Compound	Symmetry	Method	Result
Rb$_3$CaMg$_2$Br$_9$	P$\bar{3}$m1	r2SCAN+rVV10	occupation n_4p per Rb atom 6.0; rubidium 4p band centre (filled states only, valence band top at zero) -9.43 eV; occupation n_4p per Br atom 5.8; bromine 4p band centre (filled states only, valence band top at zero) -1.39 eV
NbFeIrZn	F-43m	r²SCAN	occupation n_4d per Nb atom 4.5; occupied Nb 4d band centre relative to E$_F$ -3.03 eV; occupation n_3d per Fe atom 6.8; occupied Fe 3d band centre relative to E$_F$ -2.40 eV; occupation n_5d per Ir atom 8.1; occupied Ir 5d band centre relative to E$_F$ -3.41 eV
Ba$_2$Pd$_3$Au	R$\bar{3}$m	r²SCAN	occupation n_5p per Ba atom 6.0; occupied Ba 5p band centre relative to E$_F$ -14.09 eV; occupation n_4d per Pd atom 9.6; occupied Pd 4d band centre relative to E$_F$ -2.72 eV; occupation n_5d per Au atom 9.7; occupied Au 5d band centre relative to E$_F$ -4.84 eV
Na$_2$YIO$_6$	P2$_1$/c	r²SCAN	occupation n_4d per Y atom 1.2; yttrium 4d band centre (filled states only, valence band top at zero) -2.79 eV; occupation n_5p per I atom 1.4; iodine 5p band centre (filled states only, valence band top at zero) -5.76 eV; occupation n_2p per O atom 5.0; oxygen 2p band centre (filled states only, valence band top at zero) -1.89 eV